Computed values

When the band of the O-H stretch of OH bonded to Ga and Si (one mode per cell) at the reacting site after the step Ga-O-H* + HfCl4 → Ga-O-HfCl3* + HCl (earlier: GaMe3 binds at O-H and loses Me as CH4, then H2O replaces the grafted group's Me with OH, releasing CH4 (twice)) on α-cristobalite SiO2(101) surface with 4.9 single silanol groups per nm² (1.6 nm² cell) is calculated with r2SCAN+rVV10 (remark: not checked against measurements; the product may have lower forms), the IR intensity per cell with the field normal to the surface is 21 km/mol. When the band of the bend of OH bonded to Ga and In (the 2nd highest in wavenumber of 4 such; one mode per cell) at the reacting site before the step O-H* + O-WF5* → (O)2WF4* + HF (earlier: WF6 binds at O-H and loses F as HF) on amorphous InGaZnO4 with 6.9 OH per nm² (1.2 nm² cell) is calculated with r2SCAN+rVV10 (remark: not checked against measurements; one small patch, and a learned potential made the glass), the IR intensity per cell with the field normal to the surface is 1.8 km/mol. We ran rev-vdW-DF2 on the band of the rock of NH2 bonded to Si (mixed with the motion of the slab's own bonds; one mode per cell) at the reacting site before the step N-Hf(NH2)(NMe2)2* + NH3 → N-Hf(NH2)2(NMe2)* + HNMe2 (earlier: Hf(NMe2)4 binds at N-H and loses NMe2 as HNMe2, then NH3 replaces the grafted group's NMe2 with NH2, releasing HNMe2) on β-Si3N4(0001) with 6.0 NH2 and 6.0 NH per nm² (1.5 nm² cell) (remark: not checked against measurements) and found that its IR intensity per cell with the field normal to the surface is 1.2 km/mol. When the band of the antisymmetric Mo-F stretch of F bonded to Mo (mixed with the Mo-O stretch of OH bonded to Hf and Mo; one mode per cell) at the reacting site after the step O-MoF5* + H2O → O-MoF4(OH)* + HF (earlier: MoF6 binds at O-H and loses F as HF) on hydroxylated monoclinic HfO2(-111), with 2.3 terminal OH and 2.3 bridging OH per nm² (1.3 nm² cell) is calculated with r2SCAN+rVV10 (remark: not checked against measurements; other bonds also changed, which the equation doesn't show; the product may have lower forms), the IR intensity per cell with the field normal to the surface is 1.3 km/mol. We ran rev-vdW-DF2 on the band of the symmetric Ru-O stretch of O bonded to three Ru (the higher in wavenumber of 2 such; one mode per cell) at the reacting site after the step RuO4 → RuO3* + O* on Ru(0001) (clean) (1.0 nm² cell) (remark: not checked against measurements; the product may have lower forms) and found that its IR intensity per cell with the field normal to the surface is 1.5 km/mol. When the band of the bend of OH bonded to Hf and two La (the 3rd highest in wavenumber of 4 such; one mode per cell) at the reacting site after the step O-HfCl3* + H2O → O-HfCl2(OH)* + HCl (earlier: HfCl4 binds at O-H and loses Cl as HCl) on hydroxylated (0001) surface of hexagonal La2O3 with 10.0 OH groups per square nanometer (1.2 nm² cell) is calculated with rev-vdW-DF2 (remark: not checked against measurements; one of several forms of this termination; the product may have lower forms; less sure, as it couples to atoms that were held), the IR intensity per cell with the field normal to the surface is 12 km/mol. We ran DFT-PBEsol on the band of the torsion of CH3 bonded to Si (mixed with the skeletal bend at OH bonded to two Al; skeletal bend at Al bonded to six O; 4 modes per cell) at the reacting site before the step O-SiMe3* + Al2Me6 → O-Al2Me5* + SiMe4 (earlier: SiMe3(NMe2) binds at O-H and loses NMe2 as HNMe2) on hydroxylated α-Al2O3(0001), with 15.3 bridging OH per nm² (1.4 nm² cell) (remark: not checked against measurements; less sure, as it couples to atoms that were held; rough, from few k-points) and found that its per-cell infrared absorption intensity summed over x and y in the surface plane is 43 km/mol. We ran DFT-PBEsol on the band of the antisymmetric Hf-N stretch of N bonded to two C and Hf (mixed with the rock of CH3 bonded to C; rock of CH3 bonded to N; one mode per cell) at the reacting site after the step N-H* + Hf(NEtMe)4 → N-Hf(NEtMe)3* + HNEtMe on Si(100)-(2×1), with one NH2 and one H on each dimer, and every NH2 on the same side of the row (1.2 nm² cell) (remark: not checked against measurements; the product may have lower forms; rough, from few k-points) and found that its per-cell infrared absorption intensity summed over x and y in the surface plane is 96 km/mol. We ran r2SCAN+rVV10 on the band of the bend of CH bonded to two C and Ir (mixed with the C-C stretch of CH bonded to two C and Ir; the 4th highest in wavenumber of 5 such; 4 modes per cell) at the reacting site after the step RuCp2 → Ru(C5H5)* + C5H5* on bare Ir(111) (1.0 nm² cell) (remark: not checked against measurements; the product may have lower forms) and found that its IR intensity per cell with the field normal to the surface is 0.1 km/mol. We ran DFT-PBEsol on the band of the torsion of SH bonded to Ge (one mode per cell) at the reacting site after the step S-H* + SiMe3(NMe2) → S-SiMe3* + HNMe2 on 2×1-reconstructed (100) face of germanium with each row consisting of identically oriented SH–Ge–Ge–H dimers (1.3 nm² cell) (remark: not checked against measurements; the product may have lower forms) and found that its IR intensity per cell with the field normal to the surface is 1.3 km/mol. When the band of the antisymmetric deformation of CH3 bonded to Si (mixed with the antisymmetric deformation of CH3 bonded to N; umbrella of CH3 bonded to N; 7 modes per cell) at the reacting site after the step SiMe3(NMe2) → SiMe3* + NMe2* on Cu(111) (clean) (0.9 nm² cell) is calculated with r2SCAN+rVV10 (remark: not checked against measurements; the product may have lower forms), the IR intensity per cell with the field normal to the surface is 1.0 km/mol. We ran DFT-PBEsol on the band of the symmetric N-C stretch of CH3 bonded to N (one mode per cell) at the reacting site before the step SiMe3* → SiMe2* + Me* (earlier: SiMe3(NMe2) dissociates at its bond to NMe2) on Al(111) (clean) (1.1 nm² cell) (remark: not checked against measurements) and found that its IR intensity per cell with the field normal to the surface is 14 km/mol. When the band of the rock of CH3 bonded to three Mo (the higher in wavenumber of 2 such; one mode per cell) at the reacting site before the step Me* → CH2* + H* (earlier: Me is adsorbed alone) on Mo(110) (clean) (1.1 nm² cell) is calculated with r2SCAN+rVV10 (remark: not checked against measurements), the IR intensity per cell with the field normal to the surface is 0.0 km/mol.